IrF6 adsorbed on Ir(211) by optB88-vdW//rev-vdW-DF2 (remark: the same calculation in rev-vdW-DF2 missed its lab check on binding energies; some starts fell apart, so it may be short-lived) → harmonic Gibbs free energy of adsorption at 10 Pa and 200 °C -1.82 eV, harmonic Gibbs free energy of adsorption at 10 Pa and 300 °C -1.57 eV, harmonic Gibbs free energy of adsorption at 10 Pa and 400 °C -1.33 eV
gas-phase reaction Hf(CH3O)3Cp + Si(OH)2(OSiH3)2 → Hf(OSi(OH)(OSiH3)2)(CH3O)3 + CpH, second reactant: a molecular model of a geminal silanol; surface modeled: silica by transition-state theory with Eckart tunneling on PW6B95-D3(BJ)//ωB97X-D3(BJ) (remark: not checked against measurements) → log10 of the bimolecular rate constant in cm³/(molecule·s) at 100 °C (high-pressure limit) -21.3, log10 of the bimolecular rate constant in cm³/(molecule·s) at 200 °C (high-pressure limit) -20.7, log10 of the bimolecular rate constant in cm³/(molecule·s) at 300 °C (high-pressure limit) -20.3, log10 of the bimolecular rate constant in cm³/(molecule·s) at 400 °C (high-pressure limit) -20.0
the gas-phase reaction Te(OiPr)2 → Te(OH)(OiPr) + propene by ωB97M-V//PBE0-D3(BJ) (remark: not checked against measurements) → one-step enthalpy of the transition state relative to the reactants at 298 K 237.5 kJ mol⁻¹, one-step activation free energy at 298 K and 1 bar 234 kJ mol⁻¹, one-step activation free energy at 500 K and 1 bar 231 kJ mol⁻¹, one-step activation free energy at 700 K and 1 bar 229 kJ mol⁻¹
amorphous phase of In-Ga-Zn-O with 4:1:1 cation stoichiometry, In atom (bonded to 5 O; 3.16 Å from the defect) at interstitial H (charge -1; as a hydroxyl; nearest metals Ga at 2.5 Å, Zn at 2.7 Å, In at 2.7 Å, Zn at 3.1 Å and In at 3.2 Å) by HSE06 on r2SCAN geometries (remark: such values missed their lab check, which had only other elements; a learned potential made the glass; it may ionize in a larger cell; metals trap two of the electrons, and in HSE06 such forms are almost never as stable as charge +1) → ¹¹⁵In nuclear quadrupole coupling constant (C_Q) 91 MHz
gaseous RhBr⁺, quartet, cation of: rhodium monobromide by ωB97X-D3(BJ) → d(Rh–Br) 2.311 Å
Mg–Ga pair (neutral atoms, isolated), for the lowest-energy unrestricted determinant found by scalar-relativistic r2SCAN → excess of α over β electrons at an interatomic distance of 0.2 Å 1, excess of α over β electrons at an interatomic distance of 0.25 Å 1, excess of α over β electrons at an interatomic distance of 0.3 Å 1, excess of α over β electrons at an interatomic distance of 0.35 Å 1, excess of α over β electrons at an interatomic distance of 0.4 Å 1, excess of α over β electrons at an interatomic distance of 0.45 Å 1
bare Co(0001), O atom (in C8H10O2Ru; bonded to C, and to Co of the surface; one of 2 alike) of the adsorbed product of the step Ru(dmbd)(CO)3 → Ru(dmbd)(CO)2* + CO* (dmbd = 2,3-dimethylbutadiene), coverage 1.19 per nm² by r2SCAN ΔSCF on r2SCAN+rVV10 geometries (remark: its lab check passed, but had no case like this; the product may have lower forms) → Fermi-referenced O 1s XPS binding energy calibrated to a single measured peak 530.83 eV
cubic CoAl (Pm$\bar{3}$m), γ-line for a rigid shift of 1/2[1$\bar{1}$1] on the (110) plane, 3% tensile strain normal to the plane, including the work done against the constant normal stress by r²SCAN → slip vector magnitude 2.445 Å
AlAs, O$_{i}$ migration, path: the lowest for long-range travel, charge 0 by r²SCAN (remark: a rival form or path lies close; not checked against measurements) → minimum eigenvalue of ΔP$_{ij}$ = P$_{ij}$(saddle) − ⟨P$_{ij}$(ground state)⟩, averaged over orientations, P being the elastic dipole tensor (positive for expansion) -6.7 eV, middle principal value of the elastic dipole difference between the transition state and the orientational average of the ground state, positive for expansion -2.2 eV, largest eigenvalue of ΔP$_{ij}$ = P$_{ij}$(saddle) − ⟨P$_{ij}$(ground state)⟩ averaged over orientations (positive for lattice expansion) -0.7 eV
amorphous organosilicate dielectric (SiCOH) averaging 0.67 methyl groups per silicon atom (simulated as Si$_{27}$C$_{18}$O$_{45}$H$_{54}$), one Ar atom, lowest-energy site in one cell, centered 2.81 Å from the nearest atom of the pristine glass, shortest contact Ar–H 2.90 Å by r2SCAN+rVV10 (remark: not checked against measurements; the glass is a bond-switching model) → solution energy (relative to the free gas, negative if bound) -0.22 eV, vibrational zero-point contribution to the solution energy E$_{sol}$ 0.01 eV
Hf(NH3)F3 adsorbed on Hf/N-terminated HfN(100) by r2SCAN+rVV10//rev-vdW-DF2 (remark: the same calculation in rev-vdW-DF2 missed its lab check; the program warned about an electronic state) → energy of formation from Hf(s), HF(g), NH$_3$(g) and H$_2$(g) -8.54 eV
the gas-phase dissociation YCl3(C2H4) → YCl2(C2H4) + Cl by B2GP-PLYP-D3(BJ)//ωB97X-D3(BJ) (remark: not checked against measurements) → bond dissociation energy at 0 K 4.87 eV
V_O defect in the interface region of a-HfO$_2$ on a-In$_3$GaZn$_2$O$_8$, 0.5 Å into the amorphous In3GaZn2O8 from interface 1, total charge +2, reaction: H in the O vacancy + H on a nearby anion → the vacancy + H2 by HSE06 (remark: one path at one site in one model; not checked against measurements) → E$_a$,rev 0.13 eV
gas-phase dissociative ionization e⁻ + nPr → C2H4 + CH3⁺ + 2 e⁻, parent molecule: propyl radical by CCSD(T)//ωB97X-D3(BJ) (remark: not checked against measurements) → thermochemical onset at 0 K 10.75 eV
bare C54-TiSi2(001), C atom (in C4F5; bonded to 2 F and 2 C; one of 2 alike) of reacted octafluorocyclobutane (split into F (on Ti), C4F5 (on Ti) and 2 × F (on Si and Ti)), coverage 0.64 per nm² by r2SCAN on r2SCAN+rVV10 geometries (remark: the thin slab distorts; the surface is metastable, as it has a lower form; other products may be lower) → ground-state QTAIM charge of C 1.23 e, Bader charge of C with the core hole (hole charge included) 0.27 e, ΔN$_{Bader}$ of the adsorbate (core-hole state minus ground state, overestimates charge transfer) 0.47, difference between the highest and lowest initial-state C 1s shifts of like atoms 0.09 eV
amorphous SiCN:H dielectric whose H atomic fraction is 39% (represented by Si$_{36}$N$_{22}$C$_{28}$H$_{54}$), reaction Si-N + CH3OH → Si-OCH3 + H-N of one molecule with one Si-N bond, one typical site: 1.76 Å bond, attacked Si with 4 N neighbors, leaving N with 1 H and 2 Si neighbors, angles to the bond 112° and 113° by PBE0-D3(BJ) on r2SCAN+rVV10 geometries (remark: barely checked against measurements; the glass is a bond-switching model; probably about 0.2 eV too low, to judge by coupled cluster on molecules; the highest of 2 saddles) → energy of the activated complex relative to the free gas and the bare glass 2.31 eV, reaction barrier measured from the molecule's most stable state beside the bond 2.95 eV
methylated amorphous SiO$_2$ with 2.8 Si-CH$_3$/nm² and 1.4 OH/nm² (model of SiOCH), reaction O-H* + Ru(EtCp)2 → O-Ru(EtCp)* + EtCpH (Ru(EtCp)2 = bis(ethylcyclopentadienyl)ruthenium) at a full inhibitor layer of acetic acid (bound by AcOH + OH* → C2H3O2* + H2O; 0.7 per nm²), in-plane cell area 1.45 nm² by HSE06-D3(BJ)//r2SCAN+rVV10 (remark: not checked against measurements; one patch of a glass that a learned potential made; the slab may have a lower form) → ΔE‡ relative to the separated reactants 1.83 eV, energy barrier with respect to the adsorbed state 2.63 eV, transition-state destabilization by the inhibitor (positive if raised), inhibited minus uninhibited surface at their respective best sites 0.59 eV, reaction energy from the separated reactants to the adsorbed products 1.12 eV, E(separated products) − E(separated reactants) 2.48 eV
baddeleyite-type HfO$_2$, defect pair of a substitutional titanium impurity at the hafnium site and a native oxygen interstitial, lowest-energy configuration for each charge state by r²SCAN (remark: not checked against measurements) → V$_{rel}$ (q = 0) -3.3 Å^3, rate of change of formation energy with (001) in-plane biaxial tensile strain at charge 0 82 meV/%, dE_f/dε (uniaxial stress ∥ [100], tensile ε > 0, q = 0) 58 meV/%
Cl adatom on free-standing monolayer 2H-MoSe$_2$ by rev-vdW-DF2 (remark: such values missed their lab check) → charge-state transition level (+/0) referenced to the VBM -0.10 eV, charge-state transition level (+/0) under the CBM 1.59 eV, absolute (+1/0) transition level (vacuum level = 0) -5.63 eV, charge-state transition level (0/-) referenced to the VBM 0.59 eV, charge-state transition level (0/-) under the CBM 0.90 eV, absolute (0/-1) transition level (vacuum level = 0) -4.94 eV
amorphous In-Ga-Zn oxide (In:Ga:Zn = 1:3:2), O atom (neighbours Ga at 1.88 Å (which has 4 O), Ga at 2.02 Å (5 O), In at 2.17 Å (6 O)), defect-free, quenched sample 3, 1 eV broadening, energy scale calibrated to ZnO's measured peak by r2SCAN with half a core hole (remark: such values missed their lab check; a learned potential made the glass) → E$_{onset}$ (O K-edge, σ = 0.25 Mb) 531.69 eV, E$_{centroid}$ (O K-edge XAS, 528–548 eV) 538.94 eV, O K-edge NEXAFS peak position (1st of 2) 533.4 eV, energy of the 2nd of 2 maxima in the oxygen K-edge X-ray absorption spectrum 541.9 eV
clean Pt(111) surface, one impact of a neutral 14.3 eV Xe atom, target at 0 K, bombarded at 45° to the normal, line of incidence 1.34 and 1.03 Å from two Pt atoms in the top surface plane, when the incident particle experiences the largest force by r2SCAN molecular dynamics (remark: one trajectory, not a mean) → force experienced by the projectile 18.8 eV/Å, instantaneous distance of the projectile from the nearest platinum atom 2.05 Å, depth of the projectile relative to the highest host atom (positive below, negative above) -1.55 Å, projectile's kinetic energy 6.55 eV
SiH$_2$FCl → SiH$_2$Cl + F (gas phase) by CCSD(T)//ωB97X-D3(BJ) (remark: not checked against measurements) → bond dissociation energy at 0 K 6.63 eV
amorphous phase of In-Ga-Zn-O with 2:1:1 cation stoichiometry, O atom (bonded to 2 In at 1.99 Å), melt-quench model no. 5, without defects by LAK on r2SCAN geometries (remark: such values missed their lab check; a learned potential made the glass) → ¹⁷O quadrupolar coupling constant C_Q 5.19 MHz
decomposition of surface-bound MoOCl$_2$ to surface-bound MoOCl and chlorine adatom on Mo(111) by harmonic transition-state theory on r2SCAN+rVV10//rev-vdW-DF2 (remark: the same calculation in rev-vdW-DF2 missed its lab check on barriers) → log10(k$_f$/s⁻¹) at 200 °C 9.3, log10(k$_f$/s⁻¹) at 300 °C 9.9, log10(k$_f$/s⁻¹) at 400 °C 10.4, log10 of the site-normalized backward rate constant in s⁻¹ at unit coverages, 300 °C 7.8
a free-standing (110) film of 8 cation layers cut from polar orthorhombic (Pca21) ZrO2, polar axis c, with 3 HCl taken up on each face per 37 Å² cell by r2SCAN+rVV10 (remark: not checked against measurements) → average Bader charge per cation in cation layer 1 from each surface, both sides averaged 2.64 e, average Bader charge per cation in cation layer 2 from each surface, both sides averaged 2.66 e, average Bader charge per cation in cation layer 3 from each surface, both sides averaged 2.68 e, average Bader charge per cation in cation layer 4 from each surface, both sides averaged 2.68 e
Si–H bond scission by OH⁻(aq) in the Si(OSiH$_3$)(SiH$_3$)$_2$–H cluster representing the native oxide of Si, 3 additional explicit water molecules, 1 M etchant, associative mechanism by DLPNO-CCSD(T)/CBS//B3LYP-D4 plus ωB97M-V/SMD solvation (remark: this method missed its lab check; in ωB97M-V/SMD it lies below a neighboring minimum, so is no barrier from that side) → Gibbs free energy of the first transition state (Si-O bond formation and H transfer) relative to the separated reactants at 25 °C 41.7 kJ mol⁻¹
low-density a-InGaZnO$_4$ (5.53 g/cm³) with interstitial H, sample #6 (168 atoms), Fermi level at the CBM, relative to ½H$_2$ by HSE06 (relaxed in HSE06) (remark: a learned potential made the glass; the activation energy is too high, to judge by measurements) → sum of the lowest formation energy and the long-range migration barrier, charge +1 0.54 eV
clean TiN(100) surface, bis(ethylbenzene)molybdenum adsorbed on a full inhibitor layer of acetylacetone (enol) (bound by Hacac → C5H7O2* + ½ H2; 3.4 per nm²), less one molecule per cell,, 10 Pa gas pressure, 1.78 nm² cell by transition-state theory on optB88-vdW//r2SCAN+rVV10 (remark: not checked against measurements; its electronic state is in doubt; with estimated vibrations) → log10(equilibrium coverage) of the molecularly adsorbed species at 250 °C, as a fraction of sites and with reactions neglected -6.2
gaseous SnMeI, name: iodo(methyl)tin by ωB97M-V without VV10//ωB97X-D3(BJ) (remark: not checked against measurements) → α$_{iso}$ (static, electronic) 14.2 Å^3
(110) surface of tungsten carrying 5.3 Cl per nm² on the terrace, etch step *WCl4 + *Cl → WCl5(g) (the W is an adatom, and takes Cl from the terrace), 1.13 nm² slab cell by r2SCAN+rVV10 → interatomic W-Cl distance in the activated complex (bond made by the reaction) 3.46 Å, length of the shortest of 3 scissile W-Cl bonds in the transition-state geometry 2.40 Å, length of the longest of 3 scissile W-Cl bonds in the transition-state geometry 4.30 Å, ν$_{imag}$ of the transition state (lower bound) 89 cm^-1
gaseous SeHPh⁺, doublet, cation of: hydrido(phenyl)selenium by ωB97X-D3(BJ) → centre-to-ligand Se–H distance 1.471 Å, centre-to-ligand Se–C distance 1.827 Å, C–Se–H interatomic angle 97 °
H-covered Si(001)-(2×1) with rebonded SB step edges, apart from the reacting sites, reaction BH3(g) → BH2* + H* (dissociative adsorption) at the two atoms of the upper terrace's last dimer (bare Si and bare Si), in-plane supercell area 4.73 nm² by r2SCAN+rVV10 → R(B-Si) in the transition-state geometry, new bond 1.98 Å, R(H-Si) in the transition-state geometry, new bond 1.52 Å, transition-state interatomic distance of the B–H bond broken in the reaction 1.94 Å, lower bound on the magnitude of the imaginary frequency at the transition state 277 cm^-1